Simulation summary

Formula & Space group & System & Theory & Result \\
\hline
Mg$_6$V$_2$O$_9$ & #148 & - & r2SCAN meta-GGA & bulk modulus B 157 GPa \\
AlTi$_3$SiN$_6$ & #11 & (001) surface plane & r2SCAN meta-GGA & surface formation energy 0.36 J/m2 \\